{"formula": "Li2CaZrAs4", "sg": "P4mm", "case": "Mg replacing Li (Mg_Li), 12.5% Mg-doped", "xc": "r²SCAN", "DOS within ~0.4 eV of E_F [states/eV per atom]": 0.226}
{"formula": "V3Cr", "sg": "C2/m", "xc": "r²SCAN", "remark": "doubtful: this method may have relaxed the cell to another structure than the given one", "DOS within ~0.4 eV of E_F [states/eV per atom]": 1.137, "G_Hill [GPa]": 51.21, "aggregate Young's modulus Y (VRH) [GPa]": 142.1}
{"formula": "TaSi2", "sg": "P3112", "case": "vanadium replacing Si, substitution level 1/18", "xc": "r²SCAN", "DOS within ~0.4 eV of E_F [states/eV per atom]": 0.323}
{"formula": "Ca2Ir4NiP3", "sg": "P-4m2", "xc": "GGA-PBEsol", "remark": "doubtful: it relaxed to a cell whose proportions differ from the given one's by over 8%", "DOS within ~0.4 eV of E_F [states/eV per atom]": 0.547}
{"formula": "Sc2Pt8As", "sg": "P4/mmm", "xc": "BEEF-vdW", "DOS within ~0.4 eV of E_F [states/eV per atom]": 0.426}
{"formula": "BaAg2Al", "sg": "P63/mmc", "case": "Pd replacing Ag (Pd_Ag), substitution level 1/16", "xc": "HISS", "DOS within ~0.4 eV of E_F [states/eV per atom]": 0.453}
{"formula": "HfTa4CN3", "sg": "Cm", "xc": "SG4", "DOS within ~0.4 eV of E_F [states/eV per atom]": 0.369, "mixing energy relative to HfTa4N4 and HfTa4C4 in the I4/m structure [meV atom⁻¹]": -4.019}
{"formula": "Y8CTe3S3", "sg": "R-3m", "xc": "HSE", "DOS within ~0.4 eV of E_F [states/eV per atom]": 0.366}
{"formula": "La3FeGa3Ge2", "sg": "P31m", "xc": "GGA-PBEsol", "DOS within ~0.4 eV of E_F [states/eV per atom]": 0.556}
{"formula": "ScZr2NbC4", "sg": "Imma", "xc": "GGA-PBEsol", "DOS within ~0.4 eV of E_F [states/eV per atom]": 0.186}
{"formula": "Pt2Zn3Sn2", "sg": "P63/mmc", "case": "In replacing Zn (In_Zn) (9-fold site), substitution level 1/18", "xc": "r²SCAN", "DOS within ~0.4 eV of E_F [states/eV per atom]": 0.254}
{"formula": "Fe5Ge3", "sg": "Im-3m", "xc": "HSE", "DOS within ~0.4 eV of E_F [states/eV per atom]": 0.477, "spin polarization near the Fermi level [%]": -56.34, "maximum local spin moment [μB]": 3.041, "experiment": "Fe5Ge3 (B8_2, P63/mmc): ordered moment 1.9 μB (for Fe, 0 K, 2d site)"}
{"formula": "Zr2AuGe2", "sg": "P4/mbm", "xc": "GGA-PBEsol", "DOS within ~0.4 eV of E_F [states/eV per atom]": 0.413}
{"formula": "Mg2RhAl3", "sg": "P63/mmc", "xc": "r²SCAN", "DOS within ~0.4 eV of E_F [states/eV per atom]": 0.361}
{"formula": "Hf2ZnSi", "sg": "P-1", "xc": "GGA-PBEsol", "DOS within ~0.4 eV of E_F [states/eV per atom]": 0.569}
{"formula": "TaPt4Zn3", "sg": "P4/mmm", "case": "Ga replacing Zn (Ga_Zn) (site 2 of 2), 8.33% Ga-doped", "xc": "MS-B86bl", "DOS within ~0.4 eV of E_F [states/eV per atom]": 0.332}